{"compound": "amorphous oxide with a metal composition of In:Ga:Zn = 2:3:1", "system": "O atom (bonded to 2 Ga and 1 Zn; 2.71 Å from the defect) at an O vacancy (charge 0; the missing O was bonded to 2 Ga and 1 Zn; nearest metals Ga at 0.9 Å, Ga at 2.0 Å, Zn at 2.2 Å, Zn at 2.9 Å and Ga at 3.2 Å)", "method": "r2SCAN", "remark": "not checked against measurements; a learned potential made the glass; includes a lasting rearrangement of the glass; with the core hole its sign may differ", "O 1s XPS binding energy shift (initial-state approximation) referenced to the mean of all O sites in the defect-free film [eV]": 0.16, "O 1s binding energy shift without final-state effects, relative to the same atom in the absence of the defect [eV]": 0.30}
{"compound": "amorphous oxide with a metal composition of In:Ga:Zn = 5:1:3", "system": "O atom (bonded to 4 In; to 4 In and 1 Zn without the defect; 3.00 Å from the defect) at an O vacancy holding one H (charge -1; as H on metal; the missing O was bonded to 2 In and 2 Zn; nearest metals In at 1.6 Å, In at 2.0 Å, Zn at 2.1 Å, Zn at 3.2 Å and Zn at 3.5 Å)", "method": "r2SCAN", "remark": "not checked against measurements; a learned potential made the glass; metals trap two of the electrons, and in HSE06 such forms are almost never as stable as charge +1; without the cell's charged background, about 0.2 eV higher per unit of positive charge; with the core hole its sign may differ", "O 1s XPS binding energy shift (initial-state approximation) referenced to the mean of all O sites in the defect-free film [eV]": -0.10, "O 1s binding energy shift without final-state effects, relative to the same atom in the absence of the defect [eV]": -0.46}
{"compound": "amorphous In-Ga-Zn oxide (In:Ga:Zn = 3:2:1)", "system": "O atom (neighbours Ga at 1.93 Å (which has 4 O), In at 2.04 Å (4 O), In at 2.20 Å (5 O), In at 2.50 Å (5 O); 2.03 Å from the defect) at an O vacancy (charge +2; the missing O was bonded to 1 In, 1 Ga and 1 Zn; nearest metals Ga at 2.1 Å, Zn at 2.1 Å, In at 2.2 Å, Ga at 3.1 Å and Ga at 3.3 Å)", "method": "r2SCAN", "remark": "not checked against measurements; a learned potential made the glass; without the cell's charged background, about 0.2 eV higher per unit of positive charge; with the core hole its sign may differ", "O 1s XPS binding energy shift (initial-state approximation) referenced to the mean of all O sites in the defect-free film [eV]": 1.12, "O 1s binding energy shift without final-state effects, relative to the same atom in the absence of the defect [eV]": 1.45}
{"compound": "amorphous Ga2O3", "system": "O atom (bonded to 3 Ga; 3.69 Å from the defect) at an O vacancy holding two H (charge 0; as two H on metals; the missing O was bonded to 3 Ga; nearest metals Ga at 1.6 Å, Ga at 2.0 Å, Ga at 2.1 Å, Ga at 3.0 Å and Ga at 3.6 Å)", "method": "r2SCAN", "remark": "not checked against measurements; a learned potential made the glass; with the core hole its sign may differ", "O 1s XPS binding energy shift (initial-state approximation) referenced to the mean of all O sites in the defect-free film [eV]": -0.81, "O 1s binding energy shift without final-state effects, relative to the same atom in the absence of the defect [eV]": -0.03}